First-principles data

DFT (r2SCAN) run on Cl at the Σ11 (113)[1-10] STGB of Rh (fcc), taking the place of rhodium atoms, 2.78 solute atoms per square nanometre finished: min. Cl-Rh interatomic distance, d_min = 2.34 angstrom, Q_Bader of solute Cl = -0.41 e, grain boundary expansion relative to the clean boundary, measured along the boundary normal = 0.07 angstrom